Computed values

r²SCAN gives Fe-site Te (Te_Fe) in Fe₂O₃ (R3̄c) (1 in 16) a lattice constant a of 5.116 Å, a lattice constant c of 13.86 Å, a mean distance from the doped site to its 6 nearest neighbours of 1.960 Å and a change in volume per atom of 21.18 %.
r²SCAN gives ZrHfSbAs (P3̄m1) a lattice constant a of 3.918 Å and a lattice constant c of 13.26 Å.
PBEsol gives a (11-20) film of HfLa₂MgO₆ (about 11 Å thick) a lattice constant a of 5.628 Å, a lattice constant b of 8.019 Å, a mean distance to the nearest neighbour of 2.088 Å and a height between the outermost atoms of 10.47 Å.
r²SCAN+rVV10 predicts that S-site P (P_S) in SnS (P2₁/m) (1 in 16) has a lattice constant a of 4.358 Å, a lattice constant b of 3.930 Å, a lattice constant c of 5.918 Å, a mean distance from the doped site to its 3 nearest neighbours of 2.636 Å and a change in volume per atom of -0.569 %.
r²SCAN predicts that Sc-site Ti (Ti_Sc) in rock-salt ScN (Fm3̄m) (1 in 16) has a lattice constant a of 4.488 Å, a mean distance from the doped site to its 6 nearest neighbours of 2.168 Å and a change in volume per atom of -1.441 %.
r²SCAN predicts that Sb-site Bi (Bi_Sb) (next to 1 Al and 3 In) in AlInPSb (P3m1) (1 in 18) has a lattice constant a of 4.249 Å, a lattice constant c of 14.06 Å, a mean distance from the doped site to its 4 nearest neighbours of 2.764 Å and a change in volume per atom of 0.205 %.
r²SCAN predicts that Cu substituting for Au (next to 3 Au and 4 In) in Au3In4Bi3 (P3m1) (1 in 9) has a lattice constant a of 4.490 Å, a lattice constant c of 15.29 Å, a mean distance from the doped site to its 7 nearest neighbours of 2.671 Å and a change in volume per atom of -1.252 %.
r²SCAN gives Hg7Se3Te4 (Cm) a lattice constant a of 7.854 Å, a lattice constant b of 4.535 Å and a lattice constant c of 26.01 Å.
r²SCAN predicts that Cd₂MgS₃ (Cm) has a lattice constant a of 15.13 Å, a lattice constant b of 4.117 Å and a lattice constant c of 9.764 Å.
r²SCAN predicts that La₂MgCa (P4/mmm) has a lattice constant a of 4.050 Å and a lattice constant c of 8.761 Å.
HSE06 gives BeSr₃N₂O (P4/mmm) a lattice constant a of 3.764 Å, a lattice constant c of 8.453 Å, a density of 4.380 g/cm³, a mean distance to the nearest neighbour of 2.089 Å and a shortest distance between two atoms of 1.538 Å.
r²SCAN gives MgCd4SeTe4 (Cm) a lattice constant a of 7.910 Å, a lattice constant b of 4.567 Å and a lattice constant c of 18.80 Å.
r²SCAN gives PbCdSeTe (R3m) a lattice constant a of 4.483 Å and a lattice constant c of 23.11 Å.
r²SCAN predicts that Ni₉Pt₂Co (P4/mmm) has a lattice constant a of 3.602 Å and a lattice constant c of 10.61 Å.
r²SCAN gives Po-site Sb (Sb_Po) in TiPo (P6₃/mmc) (1 in 18) (remark: doubtful: the cells may differ in a second way, such as a distortion that only some of them made, so their differences needn't come from the stated change) a lattice constant a of 3.927 Å, a lattice constant c of 7.265 Å, a mean distance from the doped site to its 6 nearest neighbours of 2.698 Å and a change in volume per atom of 2.888 %.
r²SCAN gives Mg4MnPd5 (P4/mmm) (remark: not the ground state) a lattice constant a of 3.040 Å, a lattice constant c of 16.82 Å, a density of 7.305 g/cm³, a mean distance to the nearest neighbour of 2.723 Å and a shortest distance between two atoms of 2.691 Å.